Computed values

| crystal | space group | method | remark | magnetic moment per atom [μ_B/atom] |
|---|---|---|---|---|
| Ni$_{12}$In$_{4}$N$_{3}$ | Im$\bar{3}$m, #229 | r2SCAN | - | 0.00 |
| Li3TaTe4 | P-43m | r²SCAN+rVV10 | - | 0.00 |
| NaSc8HfW3C9F6 | Cm | r2SCAN | - | 0.00 |
| Sc$_{4}$Ta$_{2}$C$_{5}$ | Cm, #8 | r2SCAN | - | 0.00 |
| TiO$_{2}$ | I4/mmm, #139 | r2SCAN | - | 0.00 |
| Mg$_{27}$Cd$_{8}$SnTe$_{36}$ | Pm, #6 | HSEsol | - | 0.00 |
| Ba$_{5}$Ta$_{2}$O$_{10}$ | C2, #5 | r2SCAN | - | 0.00 |
| CdAl2Te4 | I-42m | r2SCAN | - | 0.00 |
| BaSe | P6$_{3}$/mmc, #194 | HSE06 | - | 0.00 |
| Hf$_{5}$NbS$_{8}$ | Pm, #6 | r2SCAN | the magnetic order is undecided | 0.01 |
| La$_{23}$PdO$_{24}$(O$_{2}$)$_{12}$ | Pm, #6 | r2SCAN | the magnetic order is undecided | 0.01 |
| Na$_{2}$MgAl$_{10}$O$_{16}$F$_{2}$ | P3m1, #156 | r2SCAN | - | 0.00 |
| Hf$_{2}$Ge$_{2}$PS | P4/nmm, #129 | r2SCAN | - | 0.00 |
| Ge$_{6}$B$_{7}$As$_{6}$N$_{7}$ | P$\bar{6}$, #174 | r2SCAN | - | 0.00 |
| LiNd$_{4}$AlO$_{8}$ | Cmmm, #65 | r2SCAN | 4f moments left out | 0.00 |
| Mn$_{2}$Co$_{2}$GeSi | P4mm, #99 | r2SCAN | - | 0.00 |
| rossite (CaV$_{2}$O$_{6}$·4H$_{2}$O) | - | r2SCAN | - | 0.00 |
| IrPdGa$_{2}$ | Fm$\bar{3}$m, #225 | r2SCAN | - | 0.00 |
| Bi$_{2}$O$_{3}$ | C2, #5 | HSE06 | - | 0.00 |
| La$_{2}$Ru$_{5}$Ga$_{2}$ | R$\bar{3}$m, #166 | r2SCAN | the magnetic order is undecided | 0.00 |
| MgCoGaO$_{4}$ | Imma, #74 | r2SCAN | - | 0.00 |
| BaTiTeO6 | P312 | r2SCAN | - | 0.00 |
| HfGe | Fm$\bar{3}$m, #225 | r2SCAN | - | 0.00 |
| Li$_{2}$PbCd$_{13}$Se$_{16}$ | I$\bar{4}$2m, #121 | r²SCAN+rVV10 | - | 0.00 |